DFT results

gaseous Zn(SMe)⁻, singlet, anion of: (methanethiolato)zinc | ωB97X-D3(BJ) | Hirshfeld charge on the Zn atom -0.35 e | Hirshfeld charge on the methanethiolato ligand -0.65 e
reaction Al(CH3CH(CH2)CH3)2(hfac)* → Al(CH3CH(CH2)CH3)2* + hfac* on Al-terminated θ-CuAl2(001), hfac: hexafluoroacetylacetonate | optB88-vdW//rev-vdW-DF2 (remark: the same calculation in rev-vdW-DF2 missed its lab check; DFT didn't follow the whole path) | activation barrier from the adsorbed reactant 0.84 eV | energy of the transition state relative to the gas-phase reactant -2.16 eV